DFT (r2SCAN) predicts that Ca4Pd2Pt3Au3 (C2/m) has a calculated VBM–CBM gap of 0.00 eV.
r²SCAN+rVV10 predicts that MnSb4 (P21/c) has an atomic volume of 28.4 A^3/atom.